Q: What does r²SCAN give for Ag2S3Si [Cc, monoclinic]?
A: The net spin moment is 0.00 μ_B/atom.

Q: What does r2SCAN+rVV10 give for the (11-1) surface of Fe5B2 [C2/c]?
A: The surface energy is 2.86 J m⁻².

Task: estimate the HSE06 result for the yttrium niobium nitride YNbN2 [P6_3/mmc, hexagonal].
Answer: calculated direct band gap 0.76 eV

Q: What does the Boltzmann equation for a metal (on r2SCAN's electron-phonon coupling, with PBEsol's spin-orbit correction) give for Bi3Te4 [R-3m]?
A: The conduction-electron mean free path at room temperature calculated with r2SCAN plus any correction for spin-orbit interaction is 1.7 nm, the phonon-limited electrical resistivity at room temperature (r2SCAN, including any spin-orbit correction) is 198.99 μΩ·cm, the 300 K resistivity of 8-nm-wide square nanowires from r2SCAN, corrected for spin-orbit interaction where applicable is 183.6 μΩ·cm, the τ_Drude (300 K, r2SCAN, SOC-corrected where applicable) is 3.2 fs, the resistivity anisotropy ρ_max/ρ_min is 2.03 and the phonon contribution to the resistivity at room temperature along the best-conducting axis is 165.26 μΩ·cm.

Task: estimate the r²SCAN result for CeCdTl [P63/mmc].
Answer: maximum local magnetic moment 1.26 μ_B, saturation magnetic polarisation J_s 0.00 T, modulus of the electron spin polarization P(E_F) 0.00 % and energy by which FM order is favored over the best competing order -8 meV per magnetic atom

Q: What does r2SCAN+rVV10 give for the barium strontium magnesium phosphide BaSrMgP2 [Cmc2_1, orthorhombic]?
A: The ΔE_f is -1.20 eV/atom.

Q: What does HSE06 give for alpha-MnMoO4?
A: The calculated energy gap is 3.81 eV.

Task: estimate the r²SCAN result for CN3Ti4 [Pm-3m, cubic].
Answer: modulus of rigidity (G) 210 GPa and elastic modulus 507 GPa

Task: estimate the derived from displacements and Berry phases for the dielectric response (r2SCAN+U) result for V2O3 [C2/c].
Answer: mean polar phonon frequency 415 cm⁻¹

Q: What does Boltzmann equation in PET-MAD, on a structure that the potential relaxed and DFT didn't give for the barium tantalum oxide Ba3Ta4O12 [Im-3m, cubic] (temperature: 300) (remark: without scattering by electrons; metallic, and in good metals electrons carry most of the heat; the lattice part leaves out scattering by electrons, so may be too high)?
A: The lattice contribution to the thermal conductivity along b at room temperature (Boltzmann transport, ML interatomic potential) is 12.82 W m⁻¹ K⁻¹ and the c-axis κ_lat at room temperature from Boltzmann transport with a machine-learned force field is 12.82 W m⁻¹ K⁻¹.

Task: estimate the r2SCAN+rVV10 result for the bismuth scandium selenide Bi3ScSe6 [P2_1/m, monoclinic].
Answer: lattice contribution to the thermal conductivity along a at room temperature (Boltzmann transport, r2SCAN functional) 0.51 W m⁻¹ K⁻¹, BTE-calculated b-direction phonon thermal conductivity κ_ph at room temperature in r2SCAN 0.94 W m⁻¹ K⁻¹, phonon thermal conductivity along the c axis at room temperature from r2SCAN Boltzmann transport calculations 0.40 W m⁻¹ K⁻¹, thermal-conductivity-weighted median phonon mean free path at room temperature from r2SCAN BTE calculations 5.6 nm, isotopically pure average lattice thermal conductivity at room temperature (r2SCAN, BTE) 0.63 W m⁻¹ K⁻¹ and four-phonon scattering rate of heat-carrying phonons normalized to their total rate at room temperature (Boltzmann equation, r2SCAN functional) 10.0 %

Task: estimate the r²SCAN result for HfNb2P [I-4].
Answer: atomic volume 17.2 Å^3/atom

Task: estimate the r²SCAN result for the strontium zinc oxide SrZn2O3 [Immm, orthorhombic].
Answer: lattice contribution to the thermal conductivity along a at room temperature (Boltzmann transport, r2SCAN functional) 4.52 W m⁻¹ K⁻¹, BTE-calculated b-direction phonon thermal conductivity κ_ph at room temperature in r2SCAN 4.95 W m⁻¹ K⁻¹, phonon thermal conductivity along the c axis at room temperature from r2SCAN Boltzmann transport calculations 4.09 W m⁻¹ K⁻¹, thermal-conductivity-weighted median phonon mean free path at room temperature from r2SCAN BTE calculations 15.3 nm, isotopically pure average lattice thermal conductivity at room temperature (r2SCAN, BTE) 4.55 W m⁻¹ K⁻¹ and four-phonon scattering rate of heat-carrying phonons normalized to their total rate at room temperature (Boltzmann equation, r2SCAN functional) 11.0 %

Q: What does r2SCANh give for Cu2MgS2Se2Si [C2, monoclinic] (remark: without LO-TO splitting)?
A: The highest optical phonon frequency at Γ is 474 cm⁻¹.

Q: What does TASK give for the barium lanthanum gallium oxide BaLaGa3O7 [Cmm2, orthorhombic]?
A: The calculated E_g,dir^TASK − E_g,fund^TASK is 0.02 eV.

Task: estimate the r2SCAN, from the optical spectrum result for Pd5Se [C2/m].
Answer: intraband plasma frequency 4.16 eV

Q: What does perturbation theory (r2SCAN) give for Sc3InS6 [C2/c] (temperature: 600, bands: hse06, carriers: holes, doping: 19)?
A: The ion-clamped dielectric constant passed to AMSET is 7.1.

Task: estimate the r2SCANh result for Ti3GeO8 [Amm2].
Answer: net spin moment 0.00 μ_B/atom

Q: What does Boltzmann equation in r2SCAN, with Rh's mass set to 27 give for O4Rh2Zn spinel (temperature: 300, mass of: Rh, mass: 27.0)?
A: The wave-like tunneling fraction of the lattice thermal conductivity at room temperature from the Boltzmann transport equation in r2SCAN with the mass of one element altered is 1.56 %, the 4-phonon to total scattering rate ratio τ_4ph⁻¹/τ_tot⁻¹ for heat-carrying modes with one element's mass rescaled (phonon BTE, r2SCAN, 300 K) is 3.7 %, the phonon mean free path at 50% cumulative lattice thermal conductivity at room temperature (BTE, r2SCAN, one element's mass changed) is 243.0 nm, the BTE-calculated LTC along the a axis at room temperature using r2SCAN with one element assigned a different mass is 34.29 W m⁻¹ K⁻¹, the b-axis lattice thermal conductivity at room temperature (BTE, r2SCAN) with the atomic mass of one element changed is 34.29 W m⁻¹ K⁻¹ and the lattice thermal conductivity along the c axis at room temperature (BTE, r2SCAN, one element's mass modified) is 34.29 W m⁻¹ K⁻¹.

Task: estimate the TASK result for chalcopyrite CdSiAs2 [I-42d].
Answer: calculated E_g,dir^TASK − E_g,fund^TASK 0.00 eV

Q: What does r2SCAN+rVV10 give for Ba2MgIn3 intermetallic [Cm, monoclinic]?
A: The modulus of rigidity (G) is 22 GPa and the elastic modulus is 54 GPa.

Task: estimate the HSE06 result for AgCdAlTe3 [Cm].
Answer: ΔE_f -0.51 eV/atom

Task: estimate the Boltzmann equation in PET-MAD, on a structure that the potential relaxed and DFT didn't result for GaMg2N4P [Pc, monoclinic] (temperature: 300).
Answer: relative weight of the Wigner coherence term in κ_lat at room temperature (BTE with an ML interatomic potential) 0.53 %, 4ph share of the total scattering rate of heat-carrying phonons at room temperature (phonon BTE with an ML potential) 2.1 %, phonon mean-free-path at a normalised accumulated thermal conductivity of 0.5 at room temperature (Peierls–Boltzmann equation, ML interatomic potential) 189.9 nm, lattice thermal conductivity κ_a at room temperature (Boltzmann transport, ML potential) 35.21 W m⁻¹ K⁻¹, lattice contribution to the thermal conductivity along b at room temperature (Boltzmann transport, ML interatomic potential) 38.76 W m⁻¹ K⁻¹ and c-axis κ_lat at room temperature from Boltzmann transport with a machine-learned force field 40.02 W m⁻¹ K⁻¹

Task: estimate the r2SCAN+U result for the gadolinium molybdenum oxide Gd2Mo3O12 [C2/c, monoclinic].
Answer: modulus of rigidity (G) 33 GPa and elastic modulus 86 GPa

Q: What does r²SCAN give for the vanadium iron aluminum boride VFe2AlB4 [Pmmm, orthorhombic]?
A: The ΔE_f is -0.49 eV/atom.

Task: estimate the r2SCAN+rVV10 result for the (01-12) face of gallium sulfide Ga3S [R-3m, rhombohedral].
Answer: surface energy 0.30 J m⁻²

Q: What does r²SCAN give for the (210) surface of NaHgIn [Pnma]?
A: The surface energy is 0.45 J m⁻².

Q: What does r²SCAN give for Ti3SiC2 [P63/mmc]?
A: The volumetric mass density is 4.51 g/cm3, the energy above the lowest-energy combination of other phases is -10 meV/atom, the cohesive energy per atom is 6.58 eV/atom and the DOS at E_F is 0.36 per eV per atom.
Experimentally, Ti3SiC2 (P63/mmc) has a density of 4520 kg/m³.

Q: What does AMSET without the carriers' screening of phonons (r2SCAN's bands fitted to HSE06's, with spin-orbit coupling) give for Mg4GeSi [R-3m] (temperature: 300, bands: hse06, carriers: electrons, doping: 19)?
A: The μ_e (AMSET, 300 K) is 410 cm² V⁻¹ s⁻¹, the AMSET electron mobility along the second-best axis at room temperature is 410 cm² V⁻¹ s⁻¹, the fraction of electron scattering due to polar phonons in the pure crystal at room temperature is 94 %, the intrinsic electron–polar-phonon scattering rate at room temperature is 15.4 per ps, the AMSET carrier mobility at an n-type doping level of 10¹⁹ cm⁻³ and T = 300 K is 212 cm² V⁻¹ s⁻¹ and the electrical conductivity at an electron concentration of 10¹⁹ cm⁻³ and 300 K (AMSET) is 339 S/cm.

Task: estimate the Boltzmann equation in the hybrid HSE06 result for the barium silver telluride Ba2Ag2Te3 [C2/m, monoclinic] (temperature: 300).
Answer: mean phonon thermal conductivity at room temperature from Boltzmann transport with the HSE06 hybrid functional 0.51 W m⁻¹ K⁻¹, lattice thermal conductivity along the least conductive direction at room temperature (BTE, HSE06) 0.42 W m⁻¹ K⁻¹, κ_L anisotropy (max/min) at room temperature from the HSE06 phonon BTE 1.48, mean ratio of phonon linewidth to phonon frequency at room temperature from the Boltzmann equation with HSE06 force constants 7.20 % and HSE06 BTE fraction of phonon thermal conductivity arising from intermode tunneling at room temperature 27.00 %

Q: What does r²SCAN give for the copper ruthenium oxide Cu3Ru4O12 [Im-3, cubic]?
A: The net spin moment is 0.37 μ_B/atom.

Q: What does r²SCAN give for V3S [P42/nbc]?
A: The compression modulus is 215 GPa.